First-principles data

| crystal | space group | functional | largest atomic spin magnetic moment [Bohr magnetons] |
|---|---|---|---|
| CaCo2Ga3Al6 | P6/mmm | PBE | 0.000 |
| Rb2LiFeF6 | P-3m1 | AM05 | 4.108 |